Calculated properties

compound	case	theory	average displacement of the anions with respect to the cations [angstrom]	path-averaged Z* per anion [e]
Hf0.5Zr0.5O2:Ge (Pca2₁, Ge on 9.38% of cation sites)	zero stress, one Zr15Hf14Ge3O64 SQS supercell, coherent switching path through the t-phase	r2SCAN+rVV10	0.431	-1.93